Within PBE+D3(BJ), trigonal In3GaTeSe3 (P3m1) is found to have a formation energy per atom of -0.40 eV per atom.

Within PET-MAD-S 1.6 (machine-learned potential), trigonal Sn3N4 (tin nitride) (P31c) is found to have a formation energy per atom of 0.20 eV per atom.

Within PET-OMat-S (machine-learned potential), monoclinic SiSBr2 (C2/m) (remark: doubtful: it includes the strain energy of another functional's geometry) is found to have a formation energy per atom of -0.13 eV per atom.

tetragonal ordered In0.25Ga0.75N (P-4m2) was studied in PBE+D3(BJ) (remark: doubtful: it includes the strain energy of another functional's geometry), where its formation energy per atom equals -0.50 eV per atom.

InGaPBi (R3m) was studied in DFT (r2SCAN), where its formation energy per atom equals -0.19 eV per atom.

VMo3S6Se2 (Pm) was studied in optB86b-vdW (remark: doubtful: it includes the strain energy of another functional's geometry), where its formation energy per atom equals -0.95 eV per atom.

Within DFT (PBE), LaAlO3 (Imma) (remark: doubtful: it includes the strain energy of another functional's geometry) is found to have a formation energy per atom of -3.23 eV per atom. Experimentally, La2Al2O6 (R-3c) has a formation enthalpy of -3588 kJ/mol (298 K).

monoclinic In3Ga2AlAs6 (Cm) was studied in DFT (PBE), where its formation energy per atom equals -0.29 eV per atom.